crystal & symmetry & case & method & result \\
\hline
RbInP$_{2}$O$_{7}$ & P2$_{1}$/c & absolute temperature 300 K & r2SCAN meta-GGA & four phonon percent of heat carrying phonons scattering 17; tunnelling percent of conductivity 42 \\
Na$_{5}$Ho$_{4}$Si$_{4}$O$_{16}$F & I-4 & absolute temperature 300 K & r2SCAN meta-GGA & four phonon percent of heat carrying phonons scattering 14 \\
Ba$_{2}$YBiO$_{6}$ & R-3 & absolute temperature 300 K & r2SCAN meta-GGA & four phonon percent of heat carrying phonons scattering 28; tunnelling percent of conductivity 25 \\
Ba(SCN)Cl & P2$_{1}$/m & absolute temperature 300 K & r2SCAN meta-GGA & four phonon percent of heat carrying phonons scattering 9; tunnelling percent of conductivity 8 \\
MnP$_{2}$O$_{6}$ & C2/c & absolute temperature 300 K & r²SCAN+U & four phonon percent of heat carrying phonons scattering 29; tunnelling percent of conductivity 38 \\
RbGaH$_{2}$ & Pnma & absolute temperature 300 K & r2SCAN meta-GGA & four phonon percent of heat carrying phonons scattering 10; tunnelling percent of conductivity 7 \\
Cs$_{2}$LiNd(BO$_{3}$)$_{2}$ & Pbcm & absolute temperature 300 K & r2SCAN meta-GGA & four phonon percent of heat carrying phonons scattering 12; tunnelling percent of conductivity 26 \\
BaGa$_{2}$SiO$_{6}$ & C2/c & absolute temperature 300 K & r2SCAN meta-GGA & four phonon percent of heat carrying phonons scattering 16; tunnelling percent of conductivity 22 \\